According to DFT (r2SCAN), tetragonal As2 In3 P1 in I-4m2 has a hole eff. mass (directional harmonic avg.) of 0.071 m₀, a G_Hill of 31.01 GPa, a Young's modulus (Voigt–Reuss–Hill average) of 79.66 GPa, a C11 of 109.9 GPa and a C12 of 26.87 GPa.
According to AM05, GeSnO2 in Imma (remark: doubtful) has a hole eff. mass (directional harmonic avg.) of 1.371 m₀.
At the DFT (LDA) level, tetragonal Hf1 O6 Sn1 Sr2 in I4/m (remark: doubtful) shows a hole eff. mass (directional harmonic avg.) of 2.529 m₀.
According to PBE+U, rhombohedral Cd1 Mn1 O6 Ti2 in R3 (remark: doubtful) has a hole eff. mass (directional harmonic avg.) of 4.572 m₀.
According to DFT (PBEsol), Sn2Ge3S2Te3 in Cm (remark: doubtful: the gap is so narrow that the bands may be inverted) has a hole eff. mass (directional harmonic avg.) of 0.103 m₀.
According to PBE+D3(BJ), β-GaSe in P63/mmc has a hole eff. mass (directional harmonic avg.) of 0.217 m₀. Experimentally, it has a hole mass of 0.2 m_e (hexagonal, along c).
According to DFT (PBE), CaGaAlTe4 in I222 has a hole eff. mass (directional harmonic avg.) of 0.268 m₀.
At the DFT (r2SCAN) level, SrTiO3 in R3m (on the lattice of BaTiO3) shows a hole eff. mass (directional harmonic avg.) of 1.357 m₀.
According to DFT (PBE), tetragonal Ge1 N8 Si4 Zr1 in I-4 (remark: doubtful) has a hole eff. mass (directional harmonic avg.) of 2.179 m₀.
At the DFT (PBEsol) level, B4SbP3 in P-43m shows a hole eff. mass (directional harmonic avg.) of 0.292 m₀.
At the DFT (PBE) level, tetragonal lanthanum scandate (LaScO3) in I4/mcm shows a hole eff. mass (directional harmonic avg.) of 0.794 m₀.
According to DFT (PBE), orthorhombic tantalum pentoxide (Ta2O5) in Pmm2 has a hole eff. mass (directional harmonic avg.) of 1.909 m₀.
At the AM05 level, alpha-lithium nitride shows a hole eff. mass (directional harmonic avg.) of 1.367 m₀.
At the DFT (PBEsol) level, monoclinic Cd1 Ga4 Se8 Zn1 in C2 (keeping the ZnCdAl4Se8 lattice) shows a hole eff. mass (directional harmonic avg.) of 0.276 m₀.
According to DFT (r2SCAN), rhombohedral ordered In1.5Al0.5O3 in R3 (+0.5% biaxial strain parallel to (11-20)) (remark: doubtful) has a hole eff. mass (directional harmonic avg.) of 2.501 m₀.
At the DFT (r2SCAN) level, tetragonal Ruddlesden-Popper Sr3Hf2O7 shows a hole eff. mass (directional harmonic avg.) of 1.394 m₀.
According to DFT (PBEsol), orthorhombic La1 N2 O1 Ta1 in Fmmm (uniaxially strained by -2% along [010]) (remark: doubtful) has a hole eff. mass (directional harmonic avg.) of 0.297 m₀.
At the DFT (PBEsol) level, Pb2HfTiO6 in R3m shows a hole eff. mass (directional harmonic avg.) of 0.594 m₀, a G_Hill of 44.03 GPa, a Young's modulus (Voigt–Reuss–Hill average) of 119.9 GPa, a C11 of 256.3 GPa and a C12 of 116.4 GPa.
According to r2SCAN+rVV10, orthorhombic Ca1 Co2 O4 in Pmmn (remark: doubtful) has a hole eff. mass (directional harmonic avg.) of 5.628 m₀.
At the DFT (LDA) level, tetragonal zinc aluminum selenide (ZnAl2Se4) in I-4 (uniaxially strained by -3% along [001]) shows a hole eff. mass (directional harmonic avg.) of 0.461 m₀, a strain energy E_s of 2.875 meV per atom and a tension-positive uniaxial stress of -1.279 GPa.
At the DFT (r2SCAN) level, tetragonal ordered AlP0.5As0.5 in P-4m2 (keeping the Ga2PAs lattice) shows a hole eff. mass (directional harmonic avg.) of 0.321 m₀.
According to LAK, rhombohedral ordered In0.4Al0.6As in R3m (+2% biaxial strain parallel to (0001)) has a hole eff. mass (directional harmonic avg.) of 0.217 m₀, a strain energy E_s of 8.924 meV per atom and a mean biaxial stress (tension positive) of 2.762 GPa.
According to vdW-DF, BVO4 in I-4 (+1.6% uniaxial strain along [110], other dimensions held) (remark: doubtful) has a hole eff. mass (directional harmonic avg.) of 2.732 m₀.
At the DFT (PBEsol) level, tetragonal Al3 As4 Ga2 Sb1 in I-4m2 shows a hole eff. mass (directional harmonic avg.) of 0.154 m₀.
At the DFT (PBE) level, Cd2WMoO8 in P2 (+1.2% uniaxial strain along [001]) (remark: doubtful) shows a hole eff. mass (directional harmonic avg.) of 1.897 m₀.
At the r2SCAN+rVV10 level, rhombohedral ordered InTe0.5Se0.5 in R3m shows a hole eff. mass (directional harmonic avg.) of 0.102 m₀.
At the DFT (r2SCAN) level, rhombohedral zinc metastannate (ZnSnO3) in R32 shows a hole eff. mass (directional harmonic avg.) of 1.696 m₀, a G_Hill of 61.09 GPa, a Young's modulus (Voigt–Reuss–Hill average) of 164.6 GPa, a C11 of 288.6 GPa and a C12 of 159.5 GPa.
According to DFT (r2SCAN), orthorhombic ordered Zr0.5Ti0.5Se2 in Pmmn has a hole eff. mass (directional harmonic avg.) of 0.253 m₀.
According to vdW-DF-cx, a nanosheet of Cd1 S2 Sn1 has a hole eff. mass (directional harmonic avg.) of 0.653 m₀.
At the PBE+rVV10L level, tetragonal Ca1 F1 Mg1 N1 in I-4m2 shows a hole eff. mass (directional harmonic avg.) of 0.898 m₀.
At the DFT (PBEsol) level, monoclinic La4 O9 Y2 in C2/m (-0.75% biaxial strain parallel to (001)) shows a hole eff. mass (directional harmonic avg.) of 1.643 m₀, a strain energy E_s of 1.473 meV per atom and a mean biaxial stress (tension positive) of -1.882 GPa.
According to DFT (r2SCAN), RbN3 in P4/mmm has a hole eff. mass (directional harmonic avg.) of 2.096 m₀.